Computed values

Crystal, Symmetry, System, Theory, Remark, Result
MnPd2Ge, Cmcm, -, MACE-MPA-0 (machine-learned potential), -, V/N 15 Å³ per atom
VIrNiSi3, R3m, -, r²SCAN+rVV10, -, formation enthalpy -0.5 eV atom⁻¹
MnSeS, P3m1, 3 + 3 superlattice, rev-vdW-DF2, -, calculated energy gap 0.0 eV
MnCrB4, P6/mmm, 2 + 2 superlattice, BEEF-vdW, doubtful, V/N 8 Å³ per atom